Calculated properties

La2Cu4AlSn3 (P-4m2), neutral Cu vacancy (site 2 of 3), 30-atom cell
functional: DFT (PBEsol)
electronic DOS in a window of about ±0.4 eV centered on the Fermi energy: 0.439 states/eV per atom

1T-vanadium diselenide, zirconium replacing vanadium, 1 in every 9 substituted
functional: r2SCAN+D3(BJ)
remark: not the ground state; doubtful
electronic DOS in a window of about ±0.4 eV centered on the Fermi energy: 0.626 states/eV per atom

Ba$_{4}$N$_{2}$F (#166)
functional: r2SCAN+rVV10
electronic DOS in a window of about ±0.4 eV centered on the Fermi energy: 0.256 states/eV per atom

LaCuO3 (R-3c), Mg substituting for La, 25% Mg
functional: r2SCAN+SOC
electronic DOS in a window of about ±0.4 eV centered on the Fermi energy: 0.263 states/eV per atom

Ca$_{5}$Zn$_{2}$Al (#69), neutral aluminum on the zinc site, 32-atom simulation cell
functional: optB88-vdW
electronic DOS in a window of about ±0.4 eV centered on the Fermi energy: 0.877 states/eV per atom

AlB2-type NbB2 (P6/mmm)
functional: HSE03
electronic DOS in a window of about ±0.4 eV centered on the Fermi energy: 0.293 states/eV per atom

MgPtIn$_{4}$ (#140), nickel replacing platinum, 1 in every 4 substituted
functional: AM05
electronic DOS in a window of about ±0.4 eV centered on the Fermi energy: 0.389 states/eV per atom

L12 TaRh3 (Pm-3m), Sb substituting for Ta, 1 in 8
functional: TM
electronic DOS in a window of about ±0.4 eV centered on the Fermi energy: 0.606 states/eV per atom

InSbTe$_{2}$, arsenic replacing tellurium (5-fold site) in a sheet, 1 in every 16 substituted
functional: WC
electronic DOS in a window of about ±0.4 eV centered on the Fermi energy: 0.328 states/eV per atom

Mo$_{3}$P (trimolybdenum phosphide) (#121), selenium replacing phosphorus, 12.5% Se-doped
functional: DFT (PBEsol)
electronic DOS in a window of about ±0.4 eV centered on the Fermi energy: 0.701 states/eV per atom

Cu$_{3}$Sn (#194), indium replacing copper, 1 in every 18 substituted
functional: r2SCAN meta-GGA
electronic DOS in a window of about ±0.4 eV centered on the Fermi energy: 0.234 states/eV per atom

HfFeCoGa (F-43m), Ir substituting for Co, 1 in 8
functional: vdW-DF-cx
electronic DOS in a window of about ±0.4 eV centered on the Fermi energy: 0.482 states/eV per atom